Simulation summary

formula  space group  functional  result
FeCoB2  Amm2  DFT-r2SCAN  distance between nearest boron atoms 1.82 angstrom; NN Fe–B separation 2.09 angstrom; NN Co–B separation 2.10 angstrom
Ca5MnO6  #12  r2SCAN+U  T_MFA 1.3 K; Curie–Weiss θ -1.8 K; spin wave (SW) bandwidth WSW 0.16 meV; fastest spin-wave speed 0.15 km/s; lowest magnon velocity 0.00 km/s
Nd3Os2O10  #12  DFT-r2SCAN  ΔHf -2.48 eV per atom
Pd3TiSe4  #215  r2SCAN+rVV10  CIE 1976 lightness 55; CIELAB red-green coordinate a* 36; b* value -4; CIELAB chroma 36
K2SrF4  #55  DFT-r2SCAN  Sr quadrupolar coupling magnitude 52.7 MHz; highest nuclear quadrupole resonance frequency of strontium 8.79 MHz
V2Ni9As  #123  DFT-r2SCAN  bandwidth of hyperbolic dispersion 0.00 eV; mean interband ε″ (800–2500 nm) 56
Ce6CoBr10  #2  r2SCAN+rVV10  volume magnetization μ0M 0.14 T
Ce2Fe12P7  #174  DFT-r2SCAN  volume magnetization μ0M 0.014 T; spin polarisation at the Fermi level -47 %
TiSbS4  C2/m  r2SCAN+rVV10  interband part of Im ε(ω) at a photon energy of 0.5 eV 0.02; interband part of Im ε(ω) at a photon energy of 0.75 eV 0.19; interband part of Im ε(ω) at a photon energy of 1 eV 2.4; interband part of Im ε(ω) at a photon energy of 1.25 eV 11; interband part of Im ε(ω) at a photon energy of 1.5 eV 10; interband part of Im ε(ω) at a photon energy of 2 eV 5.2
BaSb  #61  r2SCAN+rVV10  main component Vzz of the EFG tensor at Ba 8.02 ×10²¹ V/m²; Ba quadrupolar asymmetry parameter ηQ 0.34; Ba quadrupolar coupling magnitude 45.8 MHz; highest nuclear quadrupole resonance frequency of barium 23.3 MHz; main component Vzz of the EFG tensor at Sb 42.1 ×10²¹ V/m²; Sb quadrupolar asymmetry parameter ηQ 0.08
Mn2As2O7  #12  r2SCAN+U  elastic stiffness C46 1.7 GPa
MgZr2Rh5B2  P4/mbm  DFT-r2SCAN  electron occupation of the 4d subshell per zirconium atom 2.9; normalized first moment of the occupied Zr 4d projected density of states about EF -3.17 eV; electron occupation of the 4d subshell per rhodium atom 8.3; normalized first moment of the occupied Rh 4d projected density of states about EF -3.36 eV; electron occupation of the 2p subshell per boron atom 2.5; normalized first moment of the occupied B 2p projected density of states about EF -4.63 eV
K2AgMnBr5  Cmc21  DFT-HSE06  theoretical minimum direct energy gap 4.05 eV
Ba2MnNbO6  #139  r2SCAN+U  elastic stiffness C11 321 GPa; elastic stiffness C12 96.2 GPa; elastic stiffness C13 90.3 GPa; elastic stiffness C33 171 GPa; elastic stiffness C44 91.5 GPa; elastic stiffness C66 89.0 GPa
Cs2LaGdO4  #164  DFT-r2SCAN  main component Vzz of the EFG tensor at Cs -21.8 ×10²¹ V/m²; Cs quadrupolar asymmetry parameter ηQ 0.00; Cs quadrupolar coupling magnitude 1.81 MHz; highest nuclear quadrupole resonance frequency of cesium 0.388 MHz; main component Vzz of the EFG tensor at La 16.4 ×10²¹ V/m²; La quadrupolar asymmetry parameter ηQ 0.00
BaZrSe3  #62  r2SCAN+rVV10  NN Zr–Se separation 2.57 angstrom; NN Ba–Se separation 3.29 angstrom